Simulation summary

Crystal  Space group  Case  Method  Remark  Result  lab value
tetragonal La₂RhAu₃Zn₄ intermetallic  No. 115  neutral point defect Rh_{Au} (4-fold site), 30-atom supercell  r²SCAN+SOC  -  average DOS within approximately ±0.4 eV of the Fermi level 0.534 states/eV per atom  -
trigonal ZrPtSe₂Te₂  No. 156  point defect I_{Se} (next to 3 Zr), 1 out of 8  LDA  -  average DOS within approximately ±0.4 eV of the Fermi level 0.330 states/eV per atom  -
cubic manganese nitride Mn₄N  No. 221  -  rev-vdW-DF2  doubtful  average DOS within approximately ±0.4 eV of the Fermi level 0.969 states/eV per atom; electron spin polarization in an energy window around E_F 43.20 %; largest local magnetic moment (spin contribution) 2.947 μB  ordered moment 0.9 μB (perovskite type, for Mn, Mn(f) site, antiparallel to Mn(e))
SrPdRhGe2  P4/nmm  -  PBEsol  -  average DOS within approximately ±0.4 eV of the Fermi level 0.440 states/eV per atom  -
La6RhZn2  P-62m  -  r2SCAN  -  average DOS within approximately ±0.4 eV of the Fermi level 1.198 states/eV per atom  -
CrPd14Ag  P4/mmm  neutral Pd vacancy (site 1 of 5), 32-atom cell  SCAN+rVV10  -  average DOS within approximately ±0.4 eV of the Fermi level 1.139 states/eV per atom; electron spin polarization in an energy window around E_F 31.13 %; largest local magnetic moment (spin contribution) 3.369 μB  -
tetragonal Zr₄FeCo intermetallic  No. 97  point defect Mo_{Zr}, 1 out of 16  SOGGA  -  average DOS within approximately ±0.4 eV of the Fermi level 1.132 states/eV per atom  -
Y3Si2  P4/mbm  Gd substituting for Y (4-fold site), 1 in 18  r2SCAN  -  average DOS within approximately ±0.4 eV of the Fermi level 0.681 states/eV per atom; electron spin polarization in an energy window around E_F 12.04 %; net μ_spin per cell 11.55 μB; largest local magnetic moment (spin contribution) 7.047 μB  -
SrIr2Ge2  I4/mmm  Pt substituting for Ir, 1 in 10  r²SCAN-L  -  average DOS within approximately ±0.4 eV of the Fermi level 0.295 states/eV per atom  -
triclinic Ir₄Pt₄Cu₃Ni₃ intermetallic  No. 1  -  r2SCAN  -  average DOS within approximately ±0.4 eV of the Fermi level 1.175 states/eV per atom; ΔE_mix vs. C2/m Ir₂Pt₂Cu₃ and C2/m Ir₂Pt₂Ni₃ 26.02 meV per atom  -
ScNi2  Fd-3m  Zn substituting for Ni, 3.12% Zn  PBEsol  -  average DOS within approximately ±0.4 eV of the Fermi level 0.775 states/eV per atom  -
CoCrP2  Pmc21  neutral Co vacancy, 32-atom cell  r2SCAN  -  average DOS within approximately ±0.4 eV of the Fermi level 0.423 states/eV per atom; electron spin polarization in an energy window around E_F -8.16 %; net μ_spin per cell 9.917 μB; largest local magnetic moment (spin contribution) 1.706 μB  -